First-principles data

* L12 FeNi3 (space group Pm-3m): r2SCAN meta-GGA energy released in the reaction with solid sulfur 0.913 eV per S atom, first-step mass gain due to S uptake 41.5 %
* Ni7Pd (space group Fm-3m): r2SCAN meta-GGA (remark: the crystal is unstable) energy released in the reaction with solid sulfur 1.153 eV per S atom
* HfMoP (space group P-62m): r2SCAN meta-GGA energy released in the reaction with solid sulfur 1.86 eV per S atom, first-step mass gain due to S uptake 21.0 %
* A15 Mo3Os (space group Pm-3n): r2SCAN meta-GGA energy released in the reaction with solid sulfur 1.48 eV per S atom, first-step mass gain due to S uptake 35.8 %
* L12 Cu3Au (space group Pm-3m): r2SCAN meta-GGA energy released in the reaction with solid sulfur 0.63 eV per S atom, first-step mass gain due to S uptake 11.0 %
* MoMnP (space group Pnma): r2SCAN meta-GGA energy released in the reaction with solid sulfur 2.15 eV per S atom, first-step mass gain due to S uptake 17.6 %
* Mn2Co5SiB2 (space group P4/mbm): r2SCAN meta-GGA (remark: the crystal is unstable) energy released in the reaction with solid sulfur 1.83 eV per S atom